Computed values

r2SCAN predicts that monoclinic AgIr$_3$O$_8$ (P2) has an E$_{form}$ of -0.66 eV per atom.
r2SCAN predicts that tetragonal TiIrPt$_6$BeSi (I4mm) has an E$_{form}$ of -0.75 eV per atom.
r2SCAN+rVV10 gives cubic Pb$_3$Sn (Pm-3m) an E$_{form}$ of 0.06 eV per atom.
r2SCAN+U predicts that cubic Cu$_3$TaO$_4$ (I23) has an E$_{form}$ of -1.62 eV per atom.